Simulation summary

With the study of a defect (r²SCAN, against HSE06's band edges, with one trapped carrier's self-interaction removed), we obtain for Sc on Si's site in AlSi38BC38N2 (Pm) a classical barrier for nonradiative carrier capture of 4.35 eV, an acceptor PL peak energy of 1.93 eV and a defect formation energy at mid-gap under the most favorable growth conditions of 2.67 eV.